an orthorhombic (Pca2_1) Hf₀.₅Zr₀.₅O₂(001) ferroelectric capacitor with O-terminated RuO₂(100) electrodes at zero bias (8 cation planes thick, ordered alloy, rutile RuO2 strained to fit the film, abrupt single-domain model, polarization counted from cubic fluorite, with 1/2 O added for each outermost cation at its top interface, polarized away from the top interface, at the interface that the polarization points away from) was studied in r²SCAN+rVV10 (remark: not checked against measurements; the film became distorted at an interface; the film reconstructed here), where its interfacial density of contacts between film O and electrode O atoms equals 3.8 per nm², its minimum O–O contact distance across the film/electrode interface equals 1.41 Å, its average oxygen–oxygen contact distance between the film and the electrode equals 1.42 Å, its number of contacts per unit area between film O and electrode Ru atoms equals 7.6 per nm², its shortest contact distance between film O and electrode Ru atoms equals 1.78 Å and its average O(film)–Ru(electrode) bond length equals 1.91 Å.